W on Hf's site next to a vacancy of O in HfZrO4 [Pc] (polar orthorhombic phase, Hf and Zr in alternate (001) planes, charge -1, spin 1/2, on the O site with 1 Hf and 2 Zr at a mean 2.11 Å, about C1 symmetry, nucleus: Zr with 6 O at 2.02 to 2.27 Å, 3.1 Å from the atom with the most spin) was studied in DD-PBE0 on HSE06 geometries (remark: hardly checked against measurements for such a metal; this charge is never the stable one; the ground state is unsure; the isotropic part lacks core polarization), where its b(⁹¹Zr) (axial hf coupling, A∥ = a + 2b) equals -1.88 MHz.
Within DD-PBE0 on HSE06 geometries, a vacancy of O next to a vacancy of Si in ZrSiO4 [I41/amd] (charge -1, spin 1/2, about C1 symmetry, nucleus: Zr with 8 O at 1.92 to 2.38 Å, 4.51 Å from the atom with the most spin) (remark: this charge is never the stable one; the isotropic part lacks core polarization) is found to have a b(⁹¹Zr) (axial hf coupling, A∥ = a + 2b) of -0.66 MHz.
The Nb_{Zr}–F_{i} pair in monoclinic ZrO2 (charge -1, spin 1/2, about C1 symmetry, nucleus: Zr with 7 O at 2.05 to 2.30 Å, 3.38 Å from the atom with the most spin) was studied in PBEsol on HSE06 geometries (remark: hardly checked against measurements for such a metal; the isotropic part lacks core polarization), where its b(⁹¹Zr) (axial hf coupling, A∥ = a + 2b) equals 0.48 MHz.
Within r2SCAN on HSE06 geometries, F on O's site next to Zr on Si's site in α-quartz SiO2 [P3221] (charge 0, spin 1/2, about C1 symmetry, nucleus: Zr with 3 O at 1.92 to 1.95 Å and 1 F at 2.24 Å, part of the defect and with the most spin) (remark: hardly checked against measurements for such a metal; this charge is never the stable one; the orbital term is left out, and may be large; the isotropic part lacks core polarization; in a test radical the isotropic part was over 25% off the all-electron value) is found to have a b(⁹¹Zr) (axial hf coupling, A∥ = a + 2b) of -13.8 MHz.